Simulation summary

rhombohedral GaNi₃CuZr (space group No. 160) was studied in PET-OMat-S (machine-learned potential), where its elastic-constant Debye temperature T_D equals 365.2 K.
trigonal Ag₃CsSe₂ (space group No. 164) was studied in DFT-PBEsol, where its elastic-constant Debye temperature T_D equals 124.3 K.
Ti2BTe (space group R-3m) was studied in DFT-PBEsol, where its elastic-constant Debye temperature T_D equals 471.8 K.
Within DFT-PBEsol, orthorhombic GaAu₂Pd (space group No. 69) is found to have an elastic-constant Debye temperature T_D of 187.0 K.
Within DFT-PBEsol, orthorhombic VNb₅ (space group No. 65) is found to have an elastic-constant Debye temperature T_D of 238.2 K.
Within PET-OMAD-S (machine-learned potential), tetragonal SnInAu (space group No. 131) is found to have an elastic-constant Debye temperature T_D of 103.6 K.
Within DFT-PBEsol, orthorhombic RuV₅ (space group No. 65) is found to have an elastic-constant Debye temperature T_D of 445.6 K.
tetragonal ZnLa₂Mg (space group No. 123) was studied in DFT-PBEsol, where its elastic-constant Debye temperature T_D equals 217.2 K.
orthorhombic AlIn₅As₆ (space group No. 25) was studied in DFT-PBEsol, where its elastic-constant Debye temperature T_D equals 251.9 K.
rhombohedral SrBaS₂O₆ (space group No. 148) was studied in DFT-HSE06, where its elastic-constant Debye temperature T_D equals 262.5 K.
Within DFT (LDA), tetragonal MgBeSe₂ (space group No. 115) is found to have an elastic-constant Debye temperature T_D of 319.6 K.
Within DFT-PBEsol, trigonal KCsSbH (space group No. 156) is found to have an elastic-constant Debye temperature T_D of 96.21 K.
orthorhombic Au₂Sr₂AsPO₈ (space group No. 38) was studied in MACE-MPA-0 (machine-learned potential), where its elastic-constant Debye temperature T_D equals 297.8 K.
Within PET-OMat-S (machine-learned potential), tetragonal Sn₈Ti₃Hf (space group No. 89) is found to have an elastic-constant Debye temperature T_D of 226.4 K.
monoclinic Sn₃Sr₂O₈ (space group No. 12) was studied in B3LYP, where its elastic-constant Debye temperature T_D equals 389.8 K.
MgZr2Zn (space group P4mm) was studied in DFT-PBEsol, where its elastic-constant Debye temperature T_D equals 315.3 K.
Within GFN1-xTB (tight binding), orthorhombic GaIn₂P₃ (space group No. 36) is found to have an elastic-constant Debye temperature T_D of 301.5 K.
tetragonal Ca₃STe₂ (space group No. 139) was studied in DFT-PBEsol, where its elastic-constant Debye temperature T_D equals 290.9 K.
tetragonal Mg₄RbSb₃ (space group No. 123) was studied in DFT-PBEsol, where its elastic-constant Debye temperature T_D equals 193.7 K.
Within DFT-PBEsol, cubic GaIrRuV (space group No. 216) is found to have an elastic-constant Debye temperature T_D of 345.3 K.
tetragonal Ag₄Cu₄Ge (space group No. 139) was studied in SevenNet-0 (machine-learned potential), where its elastic-constant Debye temperature T_D equals 198.1 K.
monoclinic AuRb₄I₂Cl (space group No. 10) was studied in DFT-PBEsol, where its elastic-constant Debye temperature T_D equals 114.6 K.
Within DFT-r2SCAN, TiAlC2 (space group P4/mmm) is found to have an elastic-constant Debye temperature T_D of 819.0 K.
Within DFT-PBEsol, monoclinic BiLu₂PO₈ (space group No. 5) is found to have an elastic-constant Debye temperature T_D of 332.7 K.